First-principles data

Compound	Symmetry	Functional	Result
Ba5In5Si	P-6m2	r2SCAN	partial DOS of Ba 5d states at E$_{F}$ per eV and Ba atom 0.33; partial DOS of In 5s states at E$_{F}$ per eV and In atom 0.021; partial DOS of In 5p states at E$_{F}$ per eV and In atom 0.33; partial DOS of Si 3p states at E$_{F}$ per eV and Si atom 0.57
RhSn$_{2}$SrZn	P4/nmm	r2SCAN	partial DOS of Sr 4d states at E$_{F}$ per eV and Sr atom 0.36; partial DOS of Rh 4d states at E$_{F}$ per eV and Rh atom 0.54; partial DOS of Zn 3d states at E$_{F}$ per eV and Zn atom 0.008; partial DOS of Sn 5s states at E$_{F}$ per eV and Sn atom 0.039; partial DOS of Sn 5p states at E$_{F}$ per eV and Sn atom 0.42
La6CuIn3	Pnnm	r2SCAN	partial DOS of La 5d states at E$_{F}$ per eV and La atom 0.58; partial DOS of La 4f states at E$_{F}$ per eV and La atom 0.096; partial DOS of Cu 3d states at E$_{F}$ per eV and Cu atom 0.040; partial DOS of In 5s states at E$_{F}$ per eV and In atom 0.015; partial DOS of In 5p states at E$_{F}$ per eV and In atom 0.49
tetragonal FeCo$_{2}$Pt	I4/mmm	r2SCAN	partial DOS of Fe 3d states at E$_{F}$ per eV and Fe atom 0.42; partial DOS of Co 3d states at E$_{F}$ per eV and Co atom 0.86; partial DOS of Pt 5d states at E$_{F}$ per eV and Pt atom 0.32
orthorhombic Sc$_{2}$Si$_{3}$	Fdd2	r2SCAN	partial DOS of Sc 3d states at E$_{F}$ per eV and Sc atom 0.46; partial DOS of Si 3p states at E$_{F}$ per eV and Si atom 0.16
rhombohedral Ag$_{6}$Zn$_{12}$Al	R$\bar{3}$	r2SCAN	partial DOS of Ag 4d states at E$_{F}$ per eV and Ag atom 0.029; partial DOS of Zn 3d states at E$_{F}$ per eV and Zn atom 0.004; partial DOS of Al 3p states at E$_{F}$ per eV and Al atom 0.17
trigonal TiNbCP	P$\bar{3}$m1	r2SCAN	partial DOS of Ti 3d states at E$_{F}$ per eV and Ti atom 0.44; partial DOS of Nb 4d states at E$_{F}$ per eV and Nb atom 0.27; partial DOS of C 2p states at E$_{F}$ per eV and C atom 0.035; partial DOS of P 3p states at E$_{F}$ per eV and P atom 0.068
monoclinic La$_{3}$Ni$_{2}$Si$_{4}$	C2/m	r2SCAN	partial DOS of La 5d states at E$_{F}$ per eV and La atom 0.67; partial DOS of La 4f states at E$_{F}$ per eV and La atom 0.075; partial DOS of Ni 3d states at E$_{F}$ per eV and Ni atom 0.47; partial DOS of Si 3p states at E$_{F}$ per eV and Si atom 0.27
BaAu4Si	Cmcm	r2SCAN	partial DOS of Ba 5d states at E$_{F}$ per eV and Ba atom 0.39; partial DOS of Au 5d states at E$_{F}$ per eV and Au atom 0.069; partial DOS of Si 3p states at E$_{F}$ per eV and Si atom 0.45
orthorhombic ZrFeB$_{4}$	Pbam	r2SCAN	partial DOS of Zr 4d states at E$_{F}$ per eV and Zr atom 0.25; partial DOS of Fe 3d states at E$_{F}$ per eV and Fe atom 0.84; partial DOS of B 2p states at E$_{F}$ per eV and B atom 0.077
Ba3CuIn2	C2/c	r2SCAN	partial DOS of Ba 5d states at E$_{F}$ per eV and Ba atom 0.76; partial DOS of Cu 3d states at E$_{F}$ per eV and Cu atom 0.086; partial DOS of In 5s states at E$_{F}$ per eV and In atom 0.018; partial DOS of In 5p states at E$_{F}$ per eV and In atom 0.86
orthorhombic ZnMnCrS$_{4}$	Imma	r2SCAN	partial DOS of Zn 3d states at E$_{F}$ per eV and Zn atom 0.010; partial DOS of Mn 3d states at E$_{F}$ per eV and Mn atom 0.58; partial DOS of Cr 3d states at E$_{F}$ per eV and Cr atom 0.091; partial DOS of S 3p states at E$_{F}$ per eV and S atom 0.27